DFT results

Q: What does rev-vdW-DF2 give for WO2I adsorbed on the Si-terminated (112) surface of tetragonal WSi2?
A: The shortest adsorbate-to-substrate W–Si bond distance is 2.57 Å, the shortest tungsten-tungsten bond from adsorbate to surface is 3.29 Å, the shortest adsorbate-to-substrate O–Si bond distance is 1.69 Å, the tungsten–iodine bond length in the adsorbate is 2.76 Å and the tungsten–oxygen bond length in the adsorbate is 1.92 Å.